Computed values

[r2SCAN+rVV10 with HSE06 band edges] Pnnm FeSe2(101) on Cmcm BaZnOS(010): valence band offset ΔEv (positive if lower in BaZnOS) = 1.08 eV, conduction band offset ΔEc (positive if lower in BaZnOS) = -0.75 eV
[r2SCAN+rVV10 with HSE06 band edges] PtAs₂(100) [Pa3̄]/SrS₂(001) [I4/mcm] heterojunction (remark: this method missed its lab check): valence band offset ΔEv (positive if lower in SrS₂) = -0.47 eV
[r2SCAN+rVV10 with HSE06 band edges] SnWO₄(010) [Pnna]/NiWO₄(120) [P2/c] heterojunction: valence band offset ΔEv (positive if lower in NiWO₄) = 1.97 eV, conduction band offset ΔEc (positive if lower in NiWO₄) = -0.13 eV
[r2SCAN+rVV10 with dielectric-dependent hybrid r2SCAN band edges] ZnSnP₂(100) [I4̄2d]/MgSiAs₂(001) [I4̄2d] heterojunction, coincidence cell 3 (remark: not checked against measurements): valence band offset ΔEv (positive if lower in MgSiAs₂) = 0.20 eV
[r2SCAN+rVV10 with HSE06 band edges] GeAsSe(001) [Pnna]/MgSc₂S₄(100) [Fd3̄m] heterojunction: valence band offset ΔEv (positive if lower in MgSc₂S₄) = -0.25 eV, conduction band offset ΔEc (positive if lower in MgSc₂S₄) = -0.65 eV
[r2SCAN+rVV10 with HSE06 band edges] ZnAs(001) [Pbca]/LiH(100) [Fm3̄m] heterojunction: valence band offset ΔEv (positive if lower in LiH) = 1.92 eV, conduction band offset ΔEc (positive if lower in LiH) = -1.13 eV
[r2SCAN+rVV10 with HSE06 band edges] I-42d ZnSnP2(100) on F-43m InP(100), fit 2 (remark: not checked against measurements): valence band offset ΔEv (positive if lower in InP) = 0.15 eV
[r2SCAN+rVV10 with HSE06 band edges] BaTiO₃(210) [P4mm]/AgAlTe₂(110) [I4̄2d] heterojunction: valence band offset ΔEv (positive if lower in AgAlTe₂) = -2.24 eV, conduction band offset ΔEc (positive if lower in AgAlTe₂) = -0.92 eV
[r2SCAN+rVV10 with HSE06 band edges] Fd-3m C(100) on P63/mmc Sc2O2S(0001): valence band offset ΔEv (positive if lower in Sc₂O₂S) = 1.71 eV, conduction band offset ΔEc (positive if lower in Sc₂O₂S) = 3.77 eV